Calculated properties

a-Ta$_2$O$_5$ with a surface OH coverage of 4.7 per nm², reaction [C2H3O2]H* + Ru(EtCp)2 → [C2H3O2]Ru(EtCp)* + EtCpH (Ru(EtCp)2 = bis(ethylcyclopentadienyl)ruthenium) at a full inhibitor layer of acetic acid (bound by AcOH + OH* → C2H3O2* + H2O; 3.9 per nm²), less one molecule per cell,, slab cell with a surface area of 1.27 nm² by r2SCAN+rVV10 (remark: not checked against measurements; from a constrained structure, not a true saddle; one patch of a glass that a learned potential made; the slab has a lower form) → energy of the transition state with respect to the separated reactants 0.97 eV, barrier height measured from the adsorbed state 2.39 eV